Relaxed structures from a DFT study of the ligand transfer F* + Al(NMe2)3 → NMe2* + AlF(NMe2)2, which hands NMe2 to the added Al atom (originally bonded to 5 F) on α-AlF3(01-12) with one added AlF3 unit

They can include metastable forms and reference structures, such as a clean host or a free molecule. Learned potentials proposed many of the starting structures, and made any amorphous part.

A slab (Al50C6F147H18N3), relaxed in r2SCAN+rVV10 with the first 56 atoms held:
224
Lattice="13.872 0 0 0.5614 13.8607 0 0 0 30" pbc="T T F"
F 6.68 0.451 6
F 13.616 0.451 6.001
F 3.353 3.916 6
F 10.285 3.914 6.001
F 6.958 7.379 6.001
F 13.898 7.383 6
F 3.633 10.847 6
F 10.57 10.849 6
F 1.965 0.369 7.363
F 8.901 0.369 7.363
F 3.991 1.794 7.396
F 10.927 1.794 7.397
F 5.574 3.834 7.363
F 12.509 3.834 7.362
F 0.663 5.26 7.395
F 7.6 5.259 7.396
F 2.246 7.3 7.363
F 9.181 7.299 7.362
F 4.272 8.725 7.396
F 11.207 8.725 7.395
F 5.854 10.765 7.363
F 12.791 10.765 7.363
F 0.944 12.19 7.396
F 7.88 12.19 7.396
Al 0.153 0.141 7.579
Al 7.089 0.141 7.579
Al 3.762 3.606 7.579
Al 10.697 3.606 7.58
Al 0.434 7.072 7.579
Al 7.37 7.071 7.579
Al 4.042 10.536 7.579
Al 10.978 10.537 7.579
Al 3.605 0.18 7.966
Al 10.541 0.18 7.967
Al 0.277 3.646 7.966
Al 7.214 3.645 7.967
Al 3.886 7.111 7.966
Al 10.822 7.111 7.965
Al 0.559 10.576 7.966
Al 7.494 10.576 7.966
F 6.93 1.913 8.076
F 13.866 1.913 8.076
F 2.002 3.298 8.083
F 8.938 3.297 8.086
F 3.603 5.378 8.076
F 10.539 5.378 8.075
F 5.611 6.763 8.085
F 12.546 6.763 8.082
F 7.211 8.843 8.075
F 14.147 8.843 8.077
F 2.283 10.227 8.084
F 9.219 10.228 8.083
F 3.883 12.308 8.076
F 10.819 12.308 8.077
F 5.891 13.693 8.084
F 12.827 13.693 8.084
F 11.038 3.353 9.422
F 0.815 6.846 9.406
F 7.739 6.797 9.422
F 4.413 10.248 9.414
F 11.341 10.278 9.446
F 4.087 3.351 9.46
F 1.086 13.782 9.458
F 8.025 13.751 9.457
F 3.305 0.625 9.603
F 10.251 0.6 9.621
F 13.888 4.017 9.611
F 6.953 4.051 9.629
F 3.56 7.531 9.613
F 10.495 7.54 9.61
F 14.127 10.95 9.626
F 7.178 11.006 9.607
F 4.562 12.384 10.827
F 5.481 0.593 10.897
F 12.413 0.616 10.918
F 4.261 5.468 10.879
F 11.197 5.494 10.886
F 5.718 7.52 10.874
F 12.654 7.591 10.883
F 7.863 8.934 10.863
F 2.408 10.975 10.903
F 9.34 10.988 10.935
F 11.511 12.405 10.901
F 7.651 2.004 10.966
F 9.071 4.093 10.976
F 0.96 8.934 10.969
F 0.685 2.024 11.098
F 2.121 4.059 11.088
Al 0.531 7.215 11.126
Al 7.467 7.195 11.137
Al 4.154 10.655 11.126
Al 0.282 0.254 11.22
Al 7.228 0.268 11.218
Al 3.904 3.725 11.216
Al 10.807 3.742 11.151
Al 11.104 10.676 11.182
Al 3.761 0.259 11.303
Al 0.368 3.777 11.35
Al 4.002 7.189 11.342
Al 10.94 7.225 11.341
Al 7.615 10.664 11.319
Al 10.695 0.282 11.359
Al 7.357 3.733 11.392
F 13.939 5.545 11.433
Al 0.693 10.664 11.383
F 12.504 3.375 11.507
F 3.506 2.009 11.644
F 10.404 2.046 11.623
F 5.631 3.359 11.56
F 7.075 5.505 11.621
F 2.245 6.86 11.6
F 9.184 6.891 11.612
F 3.76 8.958 11.613
F 10.678 8.978 11.626
F 5.863 10.333 11.592
F 12.82 10.318 11.633
F 7.372 12.41 11.625
F 14.303 12.398 11.581
F 2.583 13.767 11.578
F 9.512 13.778 11.618
F 3.849 4.201 12.946
F 10.682 4.22 12.928
F 14.089 7.496 12.926
F 7.14 7.662 12.886
F 3.888 11.127 12.885
F 10.85 11.119 12.933
F 13.886 0.485 12.975
F 6.937 0.667 12.977
F 7.907 10.299 13.046
F 4.762 13.736 12.986
F 11.127 0.013 13.059
F 7.692 3.529 13.133
F 0.367 3.933 13.111
F 4.39 6.925 13.06
F 11.321 6.96 13.062
F 1.091 10.426 13.122
F 2.185 0.646 14.233
F 9.097 0.648 14.304
F 4.32 2.052 14.297
F 11.262 2.183 14.343
F 8.078 12.439 14.295
F 2.332 7.502 14.36
F 9.274 7.617 14.372
F 4.501 9.045 14.372
F 11.479 9.077 14.427
F 2.221 3.438 14.47
F 7.851 5.615 14.518
Al 7.54 7.335 14.534
Al 4.215 10.772 14.538
F 12.969 11.064 14.469
Al 10.921 3.885 14.613
Al 0.603 7.32 14.6
Al 11.226 10.827 14.636
F 1.289 12.508 14.623
Al 3.908 0.348 14.706
Al 0.438 0.4 14.734
Al 7.384 0.354 14.706
F 13.924 2.133 14.676
Al 3.972 3.785 14.705
F 5.717 4.086 14.675
F 5.975 10.978 14.656
Al 7.77 10.748 14.8
Al 10.836 0.438 14.858
Al 0.533 3.804 14.899
Al 4.096 7.277 14.875
Al 11.026 7.359 14.876
Al 7.483 3.834 15.008
F 0.872 5.596 15.014
F 9.514 10.458 14.969
Al 0.823 10.789 14.989
F 5.626 0.039 15.096
F 7.173 2.06 15.148
F 9.304 3.52 15.117
F 12.62 4.136 15.139
F 3.737 5.514 15.111
F 10.686 5.573 15.077
F 5.907 7.027 15.106
F 12.815 7.035 15.115
F 4.093 12.452 15.105
F 11.019 12.515 15.1
F 12.605 0.082 15.159
F 0.508 8.966 15.158
F 7.433 8.99 15.202
F 2.63 10.437 15.172
F 1.06 0.816 16.416
F 3.487 0.827 16.361
F 10.516 0.943 16.423
F 3.582 3.263 16.418
F 3.784 7.75 16.447
F 8.368 13.742 16.394
F 10.703 7.728 16.476
F 7.716 11.227 16.524
F 1.042 3.39 16.566
F 7.359 4.242 16.621
H 11.44 10.656 16.599
F 0.523 11.072 16.606
Al 2.299 2.063 17.04
H 9.981 9.816 17.246
C 10.71 10.576 17.508
Al 8.507 12.456 17.617
H 5.776 0.499 17.824
N 10.156 11.809 17.9
H 11.989 12.881 17.924
H 11.403 10.157 18.247
C 11.133 12.664 18.572
C 5.808 0.055 18.82
N 2.358 1.997 18.793
H 10.685 13.622 18.842
H 1.648 0.019 18.926
N 7.474 12.985 18.945
H 3.099 3.955 19.019
H 5.398 13.432 19.001
H 5.897 0.88 19.541
H 11.507 12.184 19.484
C 1.956 0.844 19.572
C 2.785 3.103 19.625
H 2.778 0.483 20.207
H 1.111 1.077 20.235
H 3.637 2.82 20.26
H 1.98 3.445 20.291
C 7.593 12.461 20.291
H 8.446 11.783 20.367
H 6.694 11.908 20.598
H 7.743 13.269 21.021

A slab (Al50C6F147H18N3), relaxed in r2SCAN+rVV10 with the first 56 atoms held:
224
Lattice="13.872 0 0 0.5614 13.8607 0 0 0 30" pbc="T T F"
F 6.68 0.451 6
F 13.616 0.451 6.001
F 3.353 3.916 6
F 10.285 3.914 6.001
F 6.958 7.379 6.001
F 13.898 7.383 6
F 3.633 10.847 6
F 10.57 10.849 6
F 1.965 0.369 7.363
F 8.901 0.369 7.363
F 3.991 1.794 7.396
F 10.927 1.794 7.397
F 5.574 3.834 7.363
F 12.509 3.834 7.362
F 0.663 5.26 7.395
F 7.6 5.259 7.396
F 2.246 7.3 7.363
F 9.181 7.299 7.362
F 4.272 8.725 7.396
F 11.207 8.725 7.395
F 5.854 10.765 7.363
F 12.791 10.765 7.363
F 0.944 12.19 7.396
F 7.88 12.19 7.396
Al 0.153 0.141 7.579
Al 7.089 0.141 7.579
Al 3.762 3.606 7.579
Al 10.697 3.606 7.58
Al 0.434 7.072 7.579
Al 7.37 7.071 7.579
Al 4.042 10.536 7.579
Al 10.978 10.537 7.579
Al 3.605 0.18 7.966
Al 10.541 0.18 7.967
Al 0.277 3.646 7.966
Al 7.214 3.645 7.967
Al 3.886 7.111 7.966
Al 10.822 7.111 7.965
Al 0.559 10.576 7.966
Al 7.494 10.576 7.966
F 6.93 1.913 8.076
F 13.866 1.913 8.076
F 2.002 3.298 8.083
F 8.938 3.297 8.086
F 3.603 5.378 8.076
F 10.539 5.378 8.075
F 5.611 6.763 8.085
F 12.546 6.763 8.082
F 7.211 8.843 8.075
F 14.147 8.843 8.077
F 2.283 10.227 8.084
F 9.219 10.228 8.083
F 3.883 12.308 8.076
F 10.819 12.308 8.077
F 5.891 13.693 8.084
F 12.827 13.693 8.084
F 11.039 3.353 9.423
F 0.816 6.846 9.405
F 7.739 6.797 9.422
F 4.412 10.249 9.415
F 11.341 10.278 9.445
F 4.089 3.35 9.459
F 1.087 13.783 9.458
F 8.025 13.752 9.457
F 3.305 0.625 9.604
F 10.252 0.6 9.621
F 6.952 4.05 9.629
F 13.883 4.015 9.611
F 3.56 7.532 9.613
F 10.494 7.541 9.61
F 14.128 10.949 9.626
F 7.179 11.006 9.607
F 4.564 12.385 10.829
F 5.482 0.594 10.898
F 12.414 0.617 10.919
F 4.262 5.469 10.879
F 11.197 5.494 10.885
F 5.719 7.521 10.875
F 12.654 7.592 10.881
F 7.863 8.934 10.864
F 2.41 10.976 10.904
F 9.34 10.988 10.935
F 11.511 12.405 10.9
F 7.65 2.004 10.968
F 9.07 4.092 10.973
F 0.961 8.934 10.969
F 0.684 2.024 11.101
F 2.12 4.059 11.079
Al 0.531 7.216 11.125
Al 7.467 7.195 11.137
Al 4.155 10.656 11.127
Al 0.282 0.253 11.221
Al 7.228 0.268 11.218
Al 3.903 3.726 11.215
Al 10.807 3.742 11.151
Al 11.104 10.676 11.182
Al 3.761 0.26 11.305
Al 0.368 3.778 11.348
Al 4.002 7.19 11.341
Al 10.941 7.225 11.339
Al 7.615 10.664 11.32
Al 10.696 0.282 11.359
Al 7.356 3.734 11.393
F 13.938 5.546 11.429
Al 0.694 10.664 11.384
F 12.504 3.378 11.512
F 3.505 2.01 11.643
F 10.405 2.046 11.622
F 5.63 3.362 11.564
F 7.075 5.506 11.621
F 2.245 6.86 11.599
F 9.184 6.891 11.611
F 3.76 8.959 11.614
F 10.678 8.978 11.624
F 5.863 10.333 11.592
F 12.82 10.317 11.632
F 7.373 12.41 11.626
F 14.303 12.398 11.579
F 2.584 13.767 11.579
F 9.513 13.778 11.619
F 3.839 4.202 12.945
F 10.675 4.22 12.927
F 14.089 7.495 12.925
F 7.14 7.661 12.887
F 3.891 11.13 12.888
F 10.849 11.12 12.931
F 13.889 0.478 12.977
F 6.937 0.665 12.978
F 7.903 10.299 13.048
F 4.761 13.74 12.988
F 11.128 0.015 13.059
F 7.695 3.532 13.135
F 0.377 3.939 13.108
F 4.391 6.927 13.06
F 11.322 6.957 13.059
F 1.096 10.429 13.122
F 2.187 0.649 14.241
F 9.098 0.647 14.303
F 4.323 2.056 14.293
F 11.257 2.184 14.345
F 8.076 12.438 14.299
F 2.332 7.502 14.358
F 9.275 7.619 14.367
F 4.498 9.049 14.37
F 11.48 9.075 14.419
F 2.22 3.435 14.48
F 7.851 5.617 14.528
Al 7.541 7.336 14.534
Al 4.214 10.776 14.542
F 12.972 11.066 14.453
Al 10.917 3.886 14.611
Al 0.603 7.32 14.599
Al 11.23 10.826 14.633
F 1.29 12.512 14.632
Al 0.438 0.404 14.736
Al 3.911 0.354 14.71
Al 7.384 0.354 14.706
F 13.919 2.135 14.662
Al 3.973 3.789 14.703
F 5.718 4.089 14.667
F 5.975 10.978 14.669
Al 7.771 10.747 14.804
Al 10.836 0.438 14.857
Al 0.529 3.805 14.895
Al 4.096 7.281 14.874
Al 11.026 7.359 14.872
Al 7.481 3.834 15.009
F 0.872 5.595 15.014
F 9.517 10.459 14.966
Al 0.821 10.79 14.988
F 5.628 0.041 15.101
F 7.172 2.059 15.148
F 9.301 3.521 15.123
F 12.617 4.138 15.129
F 3.738 5.516 15.109
F 10.683 5.574 15.075
F 5.907 7.031 15.105
F 12.815 7.034 15.112
F 4.094 12.458 15.108
F 11.023 12.515 15.096
F 12.605 0.086 15.162
F 0.508 8.966 15.153
F 7.436 8.991 15.207
F 2.628 10.443 15.178
F 1.057 0.835 16.42
F 3.499 0.846 16.365
F 10.515 0.941 16.423
F 3.592 3.267 16.417
F 3.784 7.757 16.444
F 8.372 13.741 16.396
F 10.703 7.726 16.472
F 7.728 11.227 16.53
F 1.018 3.383 16.562
F 7.346 4.231 16.624
H 11.474 10.639 16.573
F 0.504 11.069 16.602
Al 2.301 2.076 17.04
H 10.013 9.802 17.221
C 10.743 10.56 17.481
Al 8.544 12.45 17.61
H 5.841 0.524 17.926
N 10.194 11.795 17.872
H 12.034 12.85 17.9
H 11.437 10.142 18.219
C 11.173 12.644 18.547
N 2.357 2.045 18.794
H 10.733 13.605 18.814
C 5.946 0.104 18.928
H 4.301 2.846 18.944
H 0.425 1.237 19.023
N 7.568 12.98 18.978
H 5.534 13.538 19.213
H 11.541 12.162 19.462
H 6.147 0.939 19.614
C 1.241 1.643 19.625
C 3.456 2.573 19.579
H 3.161 3.469 20.144
H 0.842 2.484 20.21
H 1.541 0.864 20.34
H 3.813 1.832 20.307
H 8.578 11.74 20.342
C 7.75 12.453 20.316
H 6.85 11.937 20.679
H 7.977 13.255 21.033

A slab (Al49C2F146H6N), relaxed in r2SCAN+rVV10 with the first 56 atoms held:
204
Lattice="13.872 0 0 0.5614 13.8607 0 0 0 30" pbc="T T F"
F 6.68 0.451 6
F 13.616 0.451 6.001
F 3.353 3.916 6
F 10.285 3.914 6.001
F 6.958 7.379 6.001
F 13.898 7.383 6
F 3.633 10.847 6
F 10.57 10.849 6
F 1.965 0.369 7.363
F 8.901 0.369 7.363
F 3.991 1.794 7.396
F 10.927 1.794 7.397
F 5.574 3.834 7.363
F 12.509 3.834 7.362
F 0.663 5.26 7.395
F 7.6 5.259 7.396
F 2.246 7.3 7.363
F 9.181 7.299 7.362
F 4.272 8.725 7.396
F 11.207 8.725 7.395
F 5.854 10.765 7.363
F 12.791 10.765 7.363
F 0.944 12.19 7.396
F 7.88 12.19 7.396
Al 0.153 0.141 7.579
Al 7.089 0.141 7.579
Al 3.762 3.606 7.579
Al 10.697 3.606 7.58
Al 0.434 7.072 7.579
Al 7.37 7.071 7.579
Al 4.042 10.536 7.579
Al 10.978 10.537 7.579
Al 3.605 0.18 7.966
Al 10.541 0.18 7.967
Al 0.277 3.646 7.966
Al 7.214 3.645 7.967
Al 3.886 7.111 7.966
Al 10.822 7.111 7.965
Al 0.559 10.576 7.966
Al 7.494 10.576 7.966
F 6.93 1.913 8.076
F 13.866 1.913 8.076
F 2.002 3.298 8.083
F 8.938 3.297 8.086
F 3.603 5.378 8.076
F 10.539 5.378 8.075
F 5.611 6.763 8.085
F 12.546 6.763 8.082
F 7.211 8.843 8.075
F 14.147 8.843 8.077
F 2.283 10.227 8.084
F 9.219 10.228 8.083
F 3.883 12.308 8.076
F 10.819 12.308 8.077
F 5.891 13.693 8.084
F 12.827 13.693 8.084
F 11.033 3.354 9.427
F 0.812 6.845 9.406
F 7.741 6.805 9.428
F 4.417 10.25 9.418
F 11.349 10.275 9.431
F 8.044 13.734 9.424
F 4.088 3.347 9.458
F 1.081 13.784 9.462
F 3.294 0.619 9.603
F 10.252 0.602 9.625
F 13.893 4.014 9.613
F 6.958 4.063 9.626
F 3.562 7.528 9.613
F 10.497 7.538 9.612
F 7.183 10.992 9.619
F 14.118 10.95 9.625
F 5.479 0.588 10.847
F 4.564 12.383 10.83
F 12.408 0.613 10.941
F 7.657 2.007 10.911
F 4.264 5.462 10.879
F 11.199 5.492 10.896
F 5.721 7.515 10.871
F 12.652 7.59 10.886
F 7.868 8.94 10.903
F 2.404 10.965 10.891
F 9.339 10.998 10.895
F 11.503 12.413 10.894
F 9.075 4.091 10.992
F 0.947 8.934 10.967
Al 7.226 0.273 11.143
F 0.688 2.021 11.099
F 2.124 4.053 11.094
Al 0.531 7.213 11.129
Al 7.467 7.196 11.146
Al 4.156 10.652 11.132
Al 0.285 0.252 11.226
Al 3.908 3.72 11.215
Al 10.813 3.742 11.159
Al 11.094 10.679 11.15
Al 3.762 0.253 11.303
Al 4.006 7.185 11.344
Al 10.94 7.227 11.345
Al 10.692 0.284 11.37
Al 7.359 3.733 11.388
Al 0.371 3.774 11.353
F 13.94 5.541 11.432
Al 0.689 10.663 11.381
Al 7.626 10.671 11.36
F 5.638 3.344 11.549
F 12.508 3.366 11.501
F 3.515 2.001 11.642
F 10.403 2.045 11.634
F 7.079 5.498 11.628
F 2.246 6.859 11.594
F 9.186 6.888 11.612
F 3.769 8.955 11.612
F 10.676 8.987 11.617
F 5.871 10.346 11.618
F 12.803 10.335 11.634
F 7.381 12.436 11.621
F 14.304 12.398 11.58
F 2.587 13.763 11.586
F 9.497 13.797 11.62
F 6.898 0.733 12.89
F 3.866 4.186 12.944
F 10.699 4.203 12.943
F 14.091 7.492 12.925
F 7.136 7.646 12.888
F 3.845 11.124 12.875
F 10.794 11.154 12.894
F 13.886 0.484 12.978
F 4.793 13.74 12.987
F 11.073 0.007 13.09
F 7.684 3.486 13.136
F 0.359 3.929 13.113
F 4.394 6.921 13.058
F 11.319 6.965 13.064
F 1.064 10.42 13.119
F 8.003 10.395 13.088
F 2.197 0.625 14.23
F 4.325 2.035 14.297
F 2.334 7.485 14.344
F 9.062 0.622 14.41
F 11.238 2.164 14.396
F 9.273 7.588 14.371
F 4.505 9.033 14.393
F 11.447 9.094 14.406
F 5.983 10.995 14.441
F 8.137 12.526 14.428
Al 7.324 0.403 14.534
F 2.222 3.43 14.455
F 7.838 5.6 14.513
Al 7.534 7.333 14.541
Al 4.243 10.768 14.519
Al 11.187 10.834 14.547
F 12.937 11.027 14.503
Al 10.924 3.88 14.633
Al 0.608 7.315 14.602
F 1.277 12.5 14.599
Al 3.913 0.334 14.72
Al 0.447 0.392 14.737
F 13.929 2.125 14.675
Al 3.971 3.773 14.706
F 5.725 4.045 14.676
Al 10.848 0.412 14.918
Al 0.538 3.797 14.903
Al 4.096 7.269 14.881
Al 11.018 7.362 14.886
Al 7.755 10.776 14.928
Al 7.485 3.838 15.02
F 0.867 5.589 15.016
Al 0.833 10.78 14.99
F 5.67 0.065 15.115
F 9.295 3.521 15.116
F 12.623 4.122 15.146
F 3.745 5.498 15.098
F 10.693 5.569 15.091
F 5.901 7.005 15.111
F 12.813 7.046 15.103
F 2.643 10.45 15.145
F 9.555 10.494 15.115
F 4.132 12.448 15.109
F 12.612 0.076 15.163
F 7.199 2.018 15.2
F 0.524 8.961 15.158
F 7.427 8.977 15.159
F 11.056 12.473 15.16
F 1.073 0.804 16.407
F 3.499 0.818 16.37
F 3.583 3.253 16.407
F 3.751 7.717 16.449
F 10.509 0.885 16.48
F 10.716 7.767 16.472
F 7.457 11.207 16.507
F 1.051 3.382 16.564
F 7.348 4.22 16.632
F 0.546 11.082 16.6
Al 2.303 2.055 17.051
N 2.352 2 18.797
H 2.452 13.809 18.918
H 2.853 4.034 19.021
C 2.115 0.796 19.57
C 2.659 3.147 19.629
H 2.99 0.528 20.177
H 3.554 2.97 20.241
H 1.263 0.917 20.253
H 1.833 3.385 20.312
